Relaxed structures from a DFT study of the aqueous oxidation of the Si-H bond of Si(GeH3)3-H (a cluster model of SiGe) by H2SO5; 3 further explicit waters, its parts already together, one-step oxidation

They can include metastable forms and fragments. Learned potentials proposed many of the starting structures.

The reactants' complex (3 Ge, 18 H, 8 O, 1 S and 1 Si atoms, singlet), relaxed in B3LYP-D4 in a continuum of water:
31
pbc="F F F"
Ge 0.488 0.885 2.223
Si 1.385 -1.325 2.034
Ge -0.364 -2.95 1.887
Ge 2.966 -1.597 0.255
H 2.115 -1.585 3.309
O 1.312 1.648 -1.498
O 0.673 0.399 -1.188
S 0.135 -0.35 -2.57
O -0.536 -1.477 -1.949
O 1.293 -0.659 -3.372
O -0.771 0.612 -3.204
O -2.497 1.658 -1.514
O -0.7 3.257 -0.536
O -2.638 -0.503 -0.17
H 0.163 1.176 3.706
H -0.813 1.066 1.421
H 1.495 1.951 1.743
H -1.483 -2.648 2.908
H 0.185 -4.362 2.189
H -0.993 -2.976 0.482
H 3.566 -0.25 -0.194
H 4.13 -2.49 0.746
H 2.336 -2.289 -0.967
H 0.627 2.297 -1.181
H -0.752 4.179 -0.839
H -1.936 1.3 -2.271
H -1.887 2.326 -1.051
H -2.623 0.841 -0.885
H -0.644 3.3 0.434
H -1.976 -1.03 -0.664
H -2.255 -0.401 0.718

The products' complex (3 Ge, 18 H, 8 O, 1 S and 1 Si atoms, singlet), relaxed in B3LYP-D4 in a continuum of water:
31
pbc="F F F"
Ge 0.944 -2.331 -0.434
Si 1.204 -0.277 0.758
Ge 3.221 0.863 0.151
Ge 1.014 -0.63 3.12
H -3.809 -0.726 1.548
O -2.884 -0.776 1.263
O 0.45 2.815 1.251
S -0.689 2.02 0.833
O -1.549 1.6 1.937
O -0.115 0.671 0.208
O -1.441 2.601 -0.284
O -1.701 1.046 -2.392
O -2.647 -1.075 -1.41
O 0.73 0.606 -3.142
H -0.447 -2.94 -0.173
H 2.024 -3.326 0.037
H 1.108 -2.126 -1.955
H 3.666 1.865 1.234
H 2.993 1.633 -1.168
H 4.355 -0.158 -0.068
H 2.168 -1.554 3.56
H -0.324 -1.309 3.469
H 1.123 0.696 3.896
H -2.477 0.065 1.565
H -2.737 -0.96 -0.423
H -0.74 0.866 -2.697
H -2.086 0.152 -2.001
H -1.634 1.683 -1.618
H -2.022 -1.809 -1.522
H 0.958 -0.317 -2.938
H 1.345 1.132 -2.602
